Computed values

At the DFT (PBEsol) level, CGe₄Si₇ [Cm] shows an average DOS within approximately ±0.4 eV of the Fermi level of 0.113 states/eV per atom.
According to revPBE, CoNi3Si4 [R3] (remark: doubtful: the average over energy may be far from the value at the Fermi level itself, and can even change the other way) has an average DOS within approximately ±0.4 eV of the Fermi level of 0.341 states/eV per atom.
According to DFT (PBEsol), a P atom occupying a B lattice site in perovskite-type LaRh₃B (sublattice concentration 1/8) (remark: doubtful) has an average DOS within approximately ±0.4 eV of the Fermi level of 0.455 states/eV per atom.
At the vdW-DF-C09 level, a neutral Ni monovacancy in RuNiGe₄ [R3̄m] (24 atoms per supercell) shows an average DOS within approximately ±0.4 eV of the Fermi level of 0.443 states/eV per atom.
According to DFT (PBE), a neutral As monovacancy in GaAlNAs [R3m] (28 atoms per supercell) has an average DOS within approximately ±0.4 eV of the Fermi level of 0.127 states/eV per atom.
At the r2SCAN+D3(BJ) level, a neutral O interstitial in PtTe2 [P-3m1] (27-atom cell) shows an average DOS within approximately ±0.4 eV of the Fermi level of 0.308 states/eV per atom.
At the r2SCAN+rVV10 level, Mg₆SnPbO₂ [I4/mmm] shows an average DOS within approximately ±0.4 eV of the Fermi level of 0.101 states/eV per atom.
At the r2SCAN+rVV10 level, PdTaNbSe₆ [Cm] shows an average DOS within approximately ±0.4 eV of the Fermi level of 0.176 states/eV per atom.
At the DFT-LDA level, HfTaC₂ [R3̄m] shows an average DOS within approximately ±0.4 eV of the Fermi level of 0.267 states/eV per atom.
According to rSCAN, HfNbN₂ [P6̄m2] has an average DOS within approximately ±0.4 eV of the Fermi level of 0.342 states/eV per atom.
At the rev-vdW-DF2 level, a Sb atom occupying a Pt lattice site in PtPdS₄ [P2/m] (sublattice concentration 1/4) shows an average DOS within approximately ±0.4 eV of the Fermi level of 0.275 states/eV per atom.
According to DFT (PBE), La6In8ICl [I4/m] has an average DOS within approximately ±0.4 eV of the Fermi level of 0.481 states/eV per atom.
According to DFT (PBEsol), W₃Zr₂Si₄ [C2/m] has an average DOS within approximately ±0.4 eV of the Fermi level of 0.527 states/eV per atom.
At the vdW-DF-cx level, N substituting for O (next to 2 Ru) in Sr2TiRuO6 [P4/mmm] (16.7% N) shows an average DOS within approximately ±0.4 eV of the Fermi level of 0.281 states/eV per atom.
According to r2SCAN meta-GGA, neutral antisite Al on the Y sublattice in ordered YNi₄Ga₀.₅Al₀.₅ [Cmmm] (36 atoms per supercell) has an average DOS within approximately ±0.4 eV of the Fermi level of 0.639 states/eV per atom.
At the DFT (PBE) level, neutral antisite N on the C sublattice (site 1 of 2) in Nb₄C₃N [Fmm2] (24 atoms per supercell) shows an average DOS within approximately ±0.4 eV of the Fermi level of 0.614 states/eV per atom.
At the DFT-LDA level, Tl₂WCl₆ [Fm3̄m] (remark: doubtful) shows an average DOS within approximately ±0.4 eV of the Fermi level of 0.648 states/eV per atom.
At the DFT (PBE) level, B2 YRh [Pm-3m] (remark: doubtful: the k-mesh, or the interpolation on it, may be too coarse) shows an average DOS within approximately ±0.4 eV of the Fermi level of 0.521 states/eV per atom.
At the DFT (PBE) level, L12 PdAu3 [Pm-3m] shows an average DOS within approximately ±0.4 eV of the Fermi level of 0.391 states/eV per atom, an intraband plasma frequency ω_p (isotropic average) of 6.883 eV and a mean ρ_0 × λ over crystal directions of 9.976 10⁻¹⁶ Ω m².
At the PBE+D3(BJ) level, an As atom occupying a S lattice site (site 4 of 4) in NbMoS₄ [P3̄m1] (dopant: As, 4.17%) (remark: doubtful) shows an average DOS within approximately ±0.4 eV of the Fermi level of 0.447 states/eV per atom.
At the rSCAN level, AlB2-type MoB₂ shows an average DOS within approximately ±0.4 eV of the Fermi level of 0.464 states/eV per atom.
At the DFT-LDA level, ordered CoAs₀.₅Sb₀.₅ [Cm] shows an average DOS within approximately ±0.4 eV of the Fermi level of 0.667 states/eV per atom.
According to r2SCAN meta-GGA, a Sn atom occupying a Si lattice site in tetragonal WSi₂ [I4/mmm] (sublattice concentration 1/18) has an average DOS within approximately ±0.4 eV of the Fermi level of 0.105 states/eV per atom.
At the r2SCAN meta-GGA level, a vanadium atom occupying a Sc lattice site in NiAs-type ScTe [P6₃/mmc] (doped at 1 in 18, biaxially strained by +1% in the (0001) plane) shows an average DOS within approximately ±0.4 eV of the Fermi level of 0.676 states/eV per atom, an electron spin polarization in an energy window around E_F of 3.76 %, a M_tot per cell of 2.87 μB and a max. atomic spin moment m_s of 2.552 μB.
At the r2SCAN+D3(BJ) level, a Sb atom occupying a Te lattice site (next to 3 Ta) in TaW₃S₆Te₂ [P3m1] (sublattice concentration 1/6) shows an average DOS within approximately ±0.4 eV of the Fermi level of 0.168 states/eV per atom.
At the DFT (PBEsol) level, Ti5Si3 [P63/mcm] shows an average DOS within approximately ±0.4 eV of the Fermi level of 0.692 states/eV per atom.
At the DFT (PBEsol) level, a neutral Pd monovacancy in 1T-PdTe₂ (27 atoms per supercell) shows an average DOS within approximately ±0.4 eV of the Fermi level of 0.473 states/eV per atom.
At the DFT (PBEsol) level, HfNbCN [P4/mmm] (at a (001) biaxial strain of +1.5%, indices referred to the ordered structure's axes) shows an average DOS within approximately ±0.4 eV of the Fermi level of 0.355 states/eV per atom.
According to rSCAN, ordered Ge₀.₁₂₅Sn₀.₈₇₅ [P4̄3m] has an average DOS within approximately ±0.4 eV of the Fermi level of 0.073 states/eV per atom.
At the r2SCAN meta-GGA level, ordered Sr₀.₅Ca₀.₅ [Pmma] shows an average DOS within approximately ±0.4 eV of the Fermi level of 1.262 states/eV per atom and an alloy formation energy referenced to the P63/mmc phases of strontium and calcium of 13.49 meV atom⁻¹.
At the DFT-LDA level, WCrSi₄ [C2/m] shows an average DOS within approximately ±0.4 eV of the Fermi level of 0.185 states/eV per atom.
According to DFT (PBE), Ta₃AlC₂ [P6₃/mmc] has an average DOS within approximately ±0.4 eV of the Fermi level of 0.203 states/eV per atom.